Computed values

- Bi2RbBr7 (100) (P-1), film thickness 14.7 Å: DFT (PBEsol) electron affinity χ 4.21 eV